DFT results

According to r2SCAN+rVV10, Cs2HfBr4F2 (I4/mmm) has an energy above the ground-state hull of 68 meV atom⁻¹, a cohesive energy of 4.27 eV/atom, a mass density of 4.58 g/cm^3 and a formation enthalpy with spin-orbit coupling of -2.494 eV/atom.

At the r2SCAN level, La2TiRh3Ge4 (P-4m2, no. 115) shows an electric field gradient (EFG) Vzz at lanthanum nuclei of 3.62 ×10²¹ V/m², a ηQ(La) of 0.50, an absolute value of eQV_zz/h at the lanthanum nucleus of 18.0 MHz, a max. NQR freq. (La) of 3.77 MHz, an electric field gradient (EFG) Vzz at titanium nuclei of 1.53 ×10²¹ V/m² and a ηQ(Ti) of 0.00.

At the r2SCAN+U level, GdNiB5O10 (P21/c) shows a mean Bader charge on gadolinium atoms of 2.27 e, a mean Bader charge on nickel atoms of 1.40 e, a mean Bader charge on boron atoms of 2.43 e and a mean Bader charge on oxygen atoms of -1.58 e.

At the r2SCAN+rVV10 level, Na4BaSi2Se6 (C2, no. 5) shows an E_f of -1.27 eV/atom.

According to r2SCAN, Nd2Rh2In (P4/mbm, no. 127) has an electric field gradient (EFG) Vzz at rhodium nuclei of 8.14 ×10²¹ V/m², a ηQ(Rh) of 0.09, an electric field gradient (EFG) Vzz at indium nuclei of 6.80 ×10²¹ V/m², a ηQ(In) of 0.00, an absolute value of eQV_zz/h at the indium nucleus of 127 MHz and a max. NQR freq. (In) of 21.2 MHz.

At the r2SCAN level, Sr2Ca3Pd2 (C2/m, no. 12) shows a real part of the dielectric constant at a wavelength of 633 nm of -8.4 and an absorptive part ε2 of the complex permittivity for 633 nm light of 7.8.

At the r2SCAN+U level, Rb2PbCoF6 (C2/m, no. 12) shows a size of the spin moment per cobalt atom with spin-orbit interaction included of 2.64 μ_B.

At the r2SCAN level, CaBi2RuO6 (C2, no. 5) shows an electron effective mass of 1.30 m_0.

According to r2SCAN, Sr2MgNi3As4 (P-4m2, no. 115) has an ε2 at 0.5 eV excluding the intraband (Drude) term of 57, an ε2 at 0.75 eV excluding the intraband (Drude) term of 45, an ε2 at 1 eV excluding the intraband (Drude) term of 20, an ε2 at 1.25 eV excluding the intraband (Drude) term of 12, an ε2 at 1.5 eV excluding the intraband (Drude) term of 9.0 and an ε2 at 2 eV excluding the intraband (Drude) term of 4.1.

According to r2SCAN, Er2Au2In (P4/mbm) has a spectral reflectance R(λ) at 450 nm of 47 %, a spectral reflectance R(λ) at 550 nm of 51 %, a spectral reflectance R(λ) at 633 nm of 68 % and a spectral reflectance R(λ) at 650 nm of 68 %.

According to r2SCAN, Ba3LuPd2O9 (P63/mmc, no. 194) has a magnetization M of 0.07 μ_B/atom.

At the r2SCAN+rVV10 level, La4SbTeSe2 (Imma) shows a Sb 5p-band center vs. EF (occupied states) of -2.43 eV, an occupation n_5s per Te atom of 1.6, a Te 5s-band center vs. EF (occupied states) of -12.11 eV, an occupation n_5p per Te atom of 4.4, a Te 5p-band center vs. EF (occupied states) of -3.82 eV and an occupation n_4p per Se atom of 4.5.

According to r2SCAN, NbMnRuGe (F-43m, no. 216) has a magnetization M of 0.00 μ_B/atom.

According to r2SCAN, BaMg3Ag2 (P6/mmm) has a Bader volume averaged over Ba sites of 29.8 Å³, a Bader volume averaged over Mg sites of 12.7 Å³ and a Bader volume averaged over Ag sites of 42.7 Å³.

At the r2SCAN level, Gd4RhCd (F-43m, no. 216) (remark: metallic, and in good metals electrons carry most of the heat) shows a B/G of 2.10, a longitudinal wave speed cL of 3.30 km s⁻¹, a shear wave velocity of 1.78 km s⁻¹, a mean sound velocity vm of 1.99 km s⁻¹, a T_Debye of 197 K and a κph,min of 0.43 W m-1 K-1.

According to r2SCAN+rVV10, K3GdP2 (Ibam, no. 72) has a magnetic moment at the Gd site of 7.02 μ_B and a magnetic moment at the P site of -0.05 μ_B.